Simulation summary

Sr3Ir2Ge4 (C2/m) | DFT (r2SCAN) | DOS(EF) (with SOC) 0.51 per eV per atom
trigonal C2Hf3Se2Ti (#156) | DFT (r2SCAN) | DOS(EF) (with SOC) 0.19 per eV per atom
Sr5Ni2Sb (I4/mcm) | DFT (r2SCAN) | DOS(EF) (with SOC) 0.67 per eV per atom
monoclinic Ag2Cl8PbPd (#10) | r²SCAN+rVV10 | DOS(EF) (with SOC) 0.09 per eV per atom